With AM05, we obtain for a neutral In vacancy (5-fold site) in BaMgIn3 (I4mm) (25-atom cell) a DOS within ~0.4 eV of E_F of 0.453 states/eV per atom.

Calculations on the point defect Zr_Ti (14-fold site) in Rh₂MnTi₃ (P4/mmm) (1 in 12) with MS-PBEl yield a DOS within ~0.4 eV of E_F of 0.702 states/eV per atom.

Calculations on the GaInSe₃ (010) surface (Cc) (17.9 Å film) with HSE06 yield a mean distance to the closest neighbouring atom of 2.424 angstrom, a vertical distance between the film's topmost and bottommost nuclei of 16.74 angstrom and a smallest interatomic separation of 2.332 angstrom.

Calculations on CrPO₅ (Cc) with r2SCAN+rVV10 yield a calculated maximum bandgap in the neighbourhood of the Fermi energy of 1.309 eV and a calculated energy gap between occupied and unoccupied states of 1.309 eV.